Q: What does ωB97M-V/C-PCM//B3LYP-D4 give for Si–O bond cleavage in Si(OSiH$_{3}$)$_{2}$(OH)-OH (a cluster model of SiO$_{2}$) by H$_{2}$F$_{3}$⁻ in aqueous solution (3 additional explicit waters, etchant concentration 1 mol/L, associative mechanism, alternative to the lowest-energy path located) (remark: this method missed its lab check)?
A: The Gibbs free energy of activation ΔG‡ at 25 °C for the greatest climb from the reactants or any previously reached minimum is 53.1 kJ mol⁻¹.

Q: What does r2SCAN-D4/SMD//B3LYP-D4 give for the wet-etch step in which HF in water breaks the Si-O bond of the SiO$_{2}$ cluster model Si(OH)$_{2}$F-OSi(OH)$_{3}$ (4 additional explicit water molecules, 1 M etchant, associative mechanism) (remark: this method missed its lab check)?
A: The Gibbs free energy of activation ΔG‡ at 25 °C for the greatest climb from the reactants or any previously reached minimum is 34.4 kJ mol⁻¹ and the log10 of the reaction rate per bond in 1/s from the Eyring equation at 25 °C with 1 M etchant is 6.8.